[rev-vdW-DF2//r2SCAN+rVV10] H-terminated Ge(111) (one H per surface Ge atom), etch step Cl2(g) → Cl (on a further Ge) + Cl (on a further Ge), with the surface's Ge-Ge and Ge-Ge parted, and Ge-H formed (the first reaction of Cl2 near the Ge-Ge back bond of (*Ge)2GeCl2; once the site has reacted with 1 HCl), supercell cross-section 1.25 nm² (remark: not checked against measurements): adsorption energy before reaction (negative if bound) = -0.34 eV, reaction energy (from the separated reactants to the product) = -1.09 eV
[HSE06-D3(BJ)//r2SCAN+rVV10] chlorinated alpha-Al2O3(0001), terminal Cl at 5.1 per nm² and bridging OH at 5.1 per nm², reaction O-H* + ZrCl4 → O-ZrCl3* + HCl (first ligand exchange), slab area 1.37 nm² per cell (remark: not checked against measurements): adsorption energy before reaction (negative if bound) = -0.55 eV, reaction energy (from the separated reactants to the separated products) = 1.06 eV, reaction energy (from the separated reactants to the separated products, at the best site found) = 0.79 eV, reaction energy (from the separated reactants to the adsorbed products, before desorption) = 1.32 eV
[RPBE//r2SCAN+rVV10] α-cristobalite SiO2(101) with 4.9 single silanols per nm², reaction O-ZrI3* + NH3 → O-ZrI2(NH2)* + HI (co-reactant's ligand exchange; following O-H* + ZrI4 → O-ZrI3* + HI; the grafted Zr is bonded to one O and one OH of the surface), 1.63 nm² cell (remark: not checked against measurements): adsorption energy before reaction (negative if bound) = -0.69 eV, reaction energy (from the separated reactants to the separated products) = 0.67 eV, reaction energy (from the separated reactants to the separated products, at the best site found) = 0.57 eV, reaction energy (from the separated reactants to the adsorbed products, before desorption) = 0.58 eV, desorption energy of the gaseous product = 0.09 eV
[rev-vdW-DF2//r2SCAN+rVV10] fluorine-passivated Si0.5Ge0.5(100)-2×1 surface with a single F bonded to every dimer atom, etch step (*Ge)(*Si)SiF2 + F2(g) → (*Ge)SiF3 + *SiF (F2 breaking the Si-Si back bond; once the site has reacted with 1 F2), the Si atom with initial neighbours F 1.59 Å, F 1.59 Å, Si 2.34 Å, Ge 2.38 Å, cleaving its 2.34 Å bond, 1.22 nm² slab cell (remark: not checked against measurements; one random arrangement of the alloy): adsorption energy before reaction (negative if bound) = -0.12 eV, reaction energy (from the separated reactants to the product) = -7.15 eV, reaction energy (from the separated reactants to the product, at the best site found) = -7.38 eV
[rev-vdW-DF2//r2SCAN+rVV10] bare (10-10) surface of β-Si3N4, etch step HBr(g) → Br (on 1 Si) + H (on 1 N) (HBr splitting its H-Br bond, starting over Si and N), supercell cross-section 1.32 nm² (remark: not checked against measurements): adsorption energy before reaction (negative if bound) = -0.70 eV, reaction energy (from the separated reactants to the product) = -2.03 eV
[RPBE//r2SCAN+rVV10] Si(100)-(2×1):F with one F per dimer atom, etch step Br2(g) → Br (on a further Si) + Br (on a further Si), with the surface's Si-Si parted (the first reaction of Br2 near the Si-Si back bond of (*Si)SiF3; once the site has reacted with 2 F2), supercell cross-section 1.18 nm² (remark: not checked against measurements): adsorption energy before reaction (negative if bound) = 0.21 eV, reaction energy (from the separated reactants to the product) = -1.39 eV